First-principles data

* NbTaTi₂C₄ in R3m: LDA density of states within about 0.4 eV of the Fermi energy 0.308 states/eV per atom
* SnCoRu₂ in Fm3̄m: rSCAN density of states within about 0.4 eV of the Fermi energy 0.830 states/eV per atom, degree of spin polarisation around E_F -55.22 %, max. atomic spin moment m_s 2.332 μB